DFT results

potassium lanthanum sulfide (KLaS2) [R-3m] | r2SCAN+D3(BJ) | energy of formation -2.28 eV/atom
Rb2OsF6 [Fm-3m] | r2SCAN-L | density of states within about 0.2 eV of the Fermi level 0.898 states/eV per atom | spin polarisation near the Fermi level -100 % | largest spin moment on one atom 1.500 μB
plutonium(III) iodide (PuI3) [Cmcm], nanosheet, layer count 1 | MVS | net moment 1.25 μB/atom
Y4As3Te [P63/mmc], substitutional I on the Te site (I_Te), 1 in every 6 substituted | PET-OMAD-S (machine-learned potential) | substitution energy 0.79 eV
Ta3GaC2 [P63/mmc], neutral Ta monovacancy (V_Ta) (3-fold site), 48-atom supercell | r2SCAN | mean outward shift of the defect site's first shell of neighbours -0.004 Å | largest shift of a host atom 0.117 Å
MoRu4Al3 (100) [I4/mmm], 6.4 Å thick film | PBEsol | density of states within about 0.2 eV of the Fermi level 0.962 states/eV per atom
Ag2HgGeSe2Te2 [Fmm2], (110) surface, 15.3 Å film | GAM | calculated band gap 0.73 eV
Zr3Mo2 [I4/mmm] | HSE06 | calculated band gap 0.00 eV
MgAuAg3 [Cmcm], (110) surface, 7.9 Å film | EAM (force field) | surface energy 0.93 J/m2
YScIn4N6 [C2/m] | PBEsol | hole mass (harmonic mean over directions) 0.448 m_e | shear modulus (Hill average) 100.1 GPa | Young's modulus (Hill average) 253.4 GPa | highest zone-centre vibration of the computed cell 572.5 cm⁻¹ | energy of mixing from ScIn2N3 and YIn2N3 in the Immm structure 2.423 meV/atom | Poisson's ratio (Hill average) 0.265
Co2Pt3Ni (0001) [P-3m1], 6.4 Å thick film | r2SCAN | work function 4.92 eV
Mg2RhSi [P63/mmc] | MACE-MPA-0 (machine-learned potential) | lowest optical phonon at the zone centre (negative if imaginary) 107.8 cm⁻¹